| crystal | symmetry | system | method | work function Φ [eV] |
|---|---|---|---|---|
| orthorhombic P2Pt3 | Pccn | (010) facet | r2SCAN | 5.24 |